Calculated properties

Compound  Space group  Case  Theory  Result
Ag3PSe4  Pmn21  vanadium dopant on an Ag site (site 1 of 2), doped with 8.33% vanadium  DFT-r2SCAN  unit-cell parameter a 7.841 Å; unit-cell edge length b 7.441 Å; unit-cell parameter c 6.694 Å; mean dopant–neighbour distance over the 6 closest atoms 2.661 Å; relative change in volume per atom 0.080 %
LiNbO3-type ZnSnO3  R3c  Si dopant on an O site, 1-in-24 replacement  DFT-HSE06  unit-cell parameter a 5.375 Å; unit-cell parameter c 14.22 Å; relative change in volume per atom 5.395 %
AuAlS2  Ibam  -  r²SCAN+D3(BJ)  unit-cell parameter a 6.343 Å; unit-cell edge length b 8.955 Å; unit-cell parameter c 5.979 Å
Ni3Zn4  P63/m  -  DFT-r2SCAN  unit-cell parameter a 6.821 Å; unit-cell parameter c 4.150 Å
RuNiCu  Imm2  -  DFT-PBEsol  unit-cell parameter a 2.518 Å; unit-cell edge length b 3.610 Å; unit-cell parameter c 7.760 Å; mass density 10.51 g/cm³; average distance from each atom to its closest neighbor 2.518 Å; minimum atomic pair distance r_min 2.518 Å
VO  P4/nmm  -  DFT-r2SCAN  unit-cell parameter a 2.838 Å; unit-cell parameter c 4.360 Å
Rh3Co7  P-6m2  Ru dopant on a Co site (site 2 of 4), doped with 4.76% ruthenium  DFT-r2SCAN  unit-cell parameter a 2.595 Å; unit-cell parameter c 20.56 Å; mean dopant–neighbour distance over the 12 closest atoms 2.565 Å; relative change in volume per atom 0.957 %
Hf5C4N  C2/m  Mo substituting for Hf (site 1 of 3), 1 in 15  DFT-r2SCAN  unit-cell parameter a 5.638 Å; unit-cell edge length b 16.25 Å; unit-cell parameter c 3.250 Å; mean dopant–neighbour distance over the 6 closest atoms 2.295 Å; relative change in volume per atom -1.183 %
Ba3MgO  Pm-3m  N substituting for O, 1 in 8  DFT-r2SCAN  unit-cell parameter a 5.601 Å; mean dopant–neighbour distance over the 6 closest atoms 2.751 Å; relative change in volume per atom 0.615 %
Ca2BiO4  Fd-3m  -  DFT-r2SCAN  unit-cell parameter a 9.551 Å
LaInAl  P31m  -  DFT-r2SCAN  unit-cell parameter a 7.738 Å; unit-cell parameter c 4.568 Å
fergusonite LuNbO4  -  Ag dopant on a Nb site, 1-in-4 replacement  DFT-HSE06  unit-cell parameter a 6.840 Å; unit-cell edge length b 10.79 Å; unit-cell parameter c 5.017 Å; mean dopant–neighbour distance over the 4 closest atoms 1.972 Å; relative change in volume per atom -0.288 %